DFT results

SevenNet-0 (machine-learned potential) run on beta-tin-type InSb (100), 11.6 Å film finished: surface energy γ = 0.20 J/m^2
DFT (PBE) run on α-Al2O3 (R-3c), (0001) surface, 8.7 Å film (remark: doubtful: it includes the strain energy of another functional's geometry) finished: surface energy γ = 1.64 J/m^2; vs experiment: Al2O3 (R-3c): mean surface energy = 1 J/m² (from equilibrium with liquid nickel, sessile drop)
DFT (PBEsol) run on In₂GaAlP₄ (112̄0) (P3m1), 6.1 Å film (remark: doubtful: it includes the strain energy of another functional's geometry) finished: surface energy γ = 0.76 J/m^2
DFT (PBEsol) run on Ru₃Rh (001) (Cmcm), 8.6 Å film (remark: doubtful: it includes the strain energy of another functional's geometry) finished: surface energy γ = 2.86 J/m^2
DFT (LDA) run on CuO (P42/mmc), (101) surface, 7.5 Å film finished: surface energy γ = 0.92 J/m^2
DFT (LDA) run on rock salt PbTe (110) (Fm3̄m), 11.4 Å film (remark: doubtful: it includes the strain energy of another functional's geometry) finished: surface energy γ = 0.50 J/m^2
DFT (PBE) run on IrNiSi₂ (010) (Pmn2₁), 10.5 Å film finished: surface energy γ = 2.39 J/m^2
BLYP run on Co₂NiSi₆ (100) (Immm), 5.7 Å film (remark: doubtful: it includes the strain energy of another functional's geometry) finished: surface energy γ = 1.08 J/m^2
PET-OMat-S (machine-learned potential) run on PdAuSn₈ (010) (C222), 5.8 Å film finished: surface energy γ = 0.28 J/m^2
DFT (PBE) run on B2 MgAg (110), 7.0 Å film (remark: doubtful: it includes the strain energy of another functional's geometry) finished: surface energy γ = 0.84 J/m^2
DFT (PBEsol) run on OsPt₄ (101̄1) (R3̄m), 7.1 Å film finished: surface energy γ = 2.34 J/m^2
DFT (r2SCAN) run on Sn₃STe₂ (101̄0) (P3̄m1), 7.5 Å film (remark: doubtful: it includes the strain energy of another functional's geometry) finished: surface energy γ = 0.21 J/m^2
r2SCAN+D3(BJ) run on CdSnO3 (Pnma), (001) surface, 5.6 Å film (remark: doubtful: it includes the strain energy of another functional's geometry) finished: surface energy γ = 1.51 J/m^2
DFT (PBEsol) run on TiMnZnPb (110) (Pmm2), 9.4 Å film (remark: doubtful) finished: surface energy γ = 0.76 J/m^2
DFT (PBE) run on RbBa₂PCl₂ (112̄0) (P6̄m2), 8.9 Å film (remark: doubtful: it includes the strain energy of another functional's geometry) finished: surface energy γ = 0.40 J/m^2
WC run on L10 NiZn (110), 9.6 Å film (remark: doubtful: it includes the strain energy of another functional's geometry) finished: surface energy γ = 1.90 J/m^2
EAM (force field) run on TiW₅ (010) (Cmmm), 6.7 Å film finished: surface energy γ = 2.68 J/m^2
optB88-vdW run on Ge₅SSe₂Te₂ (010) (Cm), 4.0 Å film (remark: doubtful: it includes the strain energy of another functional's geometry) finished: surface energy γ = 0.28 J/m^2
DFT (PBEsol) run on ScHgGaO₄ (112̄0) (R3m), 6.7 Å film finished: surface energy γ = 0.69 J/m^2
SevenNet-l3i5 (machine-learned potential) run on ordered Hf₀.₅Zr₀.₅O₂ (100) (P2₁), 5.1 Å film finished: surface energy γ = 1.37 J/m^2
PW91 run on dhcp Al (0001), 16.4 Å film finished: surface energy γ = 0.80 J/m^2; vs experiment: Al (fcc, Fm-3m): mean surface energy = 1.169 J/m² (polycrystal, ultrasonic measurement)
EAM (force field) run on face-centered cubic Au (111), 7.1 Å film finished: surface energy γ = 1.17 J/m^2; vs experiment: Au (fcc, Fm-3m): mean surface energy = 1.4 J/m² (solid surface tension)
DFT (r2SCAN) run on Al₃Sn (100) (I4/mmm), 10.6 Å film (remark: doubtful: it includes the strain energy of another functional's geometry) finished: surface energy γ = 0.58 J/m^2
DFT (PBEsol) run on chalcopyrite CuAlS₂ (110) (I4̄2d), 5.6 Å film finished: surface energy γ = 0.58 J/m^2